- the gas-phase reaction LaCp2(NHtBu) → LaCp2 + NHtBu: a collision-limit estimate on PBE0-D3(BJ) (remark: not checked against measurements) upper-limit estimate of log10(k∞ / s⁻¹) at T = 200 °C -19.7, upper-limit estimate of log10(k∞ / s⁻¹) at T = 300 °C -12.9, upper-limit estimate of log10(k∞ / s⁻¹) at T = 400 °C -8.1
- amorphous SiO2 with 4.1 OH/nm², reaction O-H* + MoO2Cl2 → O-MoO2Cl* + HCl at a full inhibitor layer of pyridine (bound by pyridine → pyridine*; 2.1 per nm²), less one molecule per cell,, slab cell with a surface area of 1.45 nm²: r²SCAN+rVV10 (remark: one patch of a glass that a learned potential made; the slab has a lower form) Bader partial charge on the reacting O atom in the transition-state structure -1.42 e, Bader partial charge on the reacting H atom in the transition-state structure 0.51 e, Bader partial charge on the reacting Mo atom in the transition-state structure 2.59 e, Bader partial charge on the reacting Cl atom in the transition-state structure -0.56 e
- HF-induced splitting of Si(OH)3-OSi(OH)F2 (SiO2 model cluster) at its Si–O bond with H3O⁺ as co-reactant under aqueous conditions, reactants plus 3 explicit H2O, preformed etchant complex conc. 1 M, associative mechanism: r²SCAN-D4/SMD//B3LYP-D4 (remark: this method missed its lab check; in ωB97M-V/SMD it lies below a neighboring minimum, so is no barrier from that side) ΔG of TS2 vs. separated reactants (H transfer, 25 °C) 19.9 kJ/mol
- pristine Ru(0001), reaction Ta(NtBu)(NMe2)3 → Ta(NMe2)3* + NtBu* (Ta(NtBu)(NMe2)3 = (tert-butylimido)tris(dimethylamido)tantalum), slab cell with a surface area of 1.01 nm²: rev-vdW-DF2//r²SCAN+rVV10 (remark: r2SCAN+rVV10 missed its lab check on barriers; crowded by its periodic images) Ea from the adsorbed state 0.74 eV, TS energy relative to separated reactants -2.54 eV
- amorphous HfO2 with 6.7 OH groups/nm², O atom (in CHO2; bonded to C, and to Hf of the surface; one of 2 alike) of reacted HCOOH (split into CHO2 (on Hf) and H (on O)), θ = 0.84 nm⁻²: PBEsol ΔSCF on r²SCAN+rVV10 geometries (remark: not checked against measurements; one small patch, and a learned potential made the glass; other products may be lower) O 1s core-level shift (CLS) from the line of O bound to C in gas-phase HCOOH -2.58 eV
- a Si dangling bond (backed by two Ge and one O) near the interface of HfO2/SiO2 on Si0.75Ge0.25(001) strained to Si, 0.4 Å into the Si0.75Ge0.25 from interface 4, the lower (001) face of Si0.75Ge0.25 against SiO2, total charge +1, reaction: Si-H + H on an anion → bare Si + H2: HSE06 + transition-state theory with a kT/h prefactor (remark: one path at one site in one model; the reactants have a lower arrangement; this method missed its lab check) order of magnitude, log10(k/s⁻¹), of the forward rate with zero-point vibrational energy correction at 125 °C 4.3, order of magnitude, log10(k/s⁻¹), of the forward rate with zero-point vibrational energy correction at 400 °C 8.1
- reaction CoCp(CO)* → Co(CO)* + (Cp)* on Co(0001): r²SCAN+rVV10//rev-vdW-DF2 (remark: this method puts whole depositions too far uphill) reaction energy relative to isolated adsorbed species, without coadsorbate interactions 0.37 eV
- (Ca, W) co-doped monoclinic ZrO2 (P21/c) with 6.25% Ca and 6.25% W on the cation sites, cell and ions relaxed to zero stress, single Zr28Ca2W2O64 SQS cell: DFT (r2SCAN) (remark: not checked against measurements) shortest pseudocubic lattice parameter 5.156 Å, bpc (apc ≤ bpc ≤ cpc) 5.228 Å, longest pseudocubic lattice parameter 5.329 Å
- amorphous Al2O3 with 7.2 OH groups/nm², F atom (bonded to Al of the surface; accepting an H bond from O; one of 2 alike) of reacted ClF3 (split into ClFO (with O from the slab, with no bond to the surface) and 2 × F (on Al)), θ = 0.90 nm⁻²: HSE06 ΔSCF on r²SCAN+rVV10 geometries (remark: not checked against measurements; one small patch, and a learned potential made the glass; the surface is metastable, as it has a lower form; other products may be lower) shift in fluorine 1s binding energy from the average for nonequivalent fluorine atoms bonded to chlorine in ClF3 vapor -4.27 eV
- wurtzite AlN with Be on 12.5% of the cation sites and Zr on 12.5% of the cation sites, stress-free, one quasi-random Al36Be6Zr6N48 cell, single domain: hybrid DFT (HSE06) (remark: the same calculation in r2SCAN+rVV10 missed its lab check; linear only in small strains) piezoelectric strain constant d31 -3.8 pm/V, piezoelectric strain constant d15 -1.9 pm/V
- Ge(110):H (1 H per top Ge), etch step (*Ge)(*GeH)2GeH + HCl(g) → (*Ge)(*GeH)2GeCl + H2(g) (HCl replacing H), 1.36 nm² slab model: HSE06-D3(BJ)//r²SCAN+rVV10 (remark: r2SCAN+rVV10 missed its lab check on barriers; a state may be no true minimum) reverse activation barrier with respect to the adsorbed final state 1.94 eV
- pristine Mo(110), HfCl4 adsorbed on a full inhibitor layer of acetic acid (bound by AcOH → C2H3O* + O* + ½ H2; 3.9 per nm²), slab cell with a surface area of 1.54 nm²: transition-state theory on optB88-vdW//r²SCAN+rVV10 (remark: not checked against measurements; with estimated vibrations) Arrhenius activation energy for molecular desorption (250 °C) 1.58 eV, log10 of the molecular desorption rate constant in s⁻¹ at 150 °C -1.7, log10 of the molecular desorption rate constant in s⁻¹ at 250 °C 1.9, log10 of the molecular desorption rate constant in s⁻¹ at 350 °C 4.3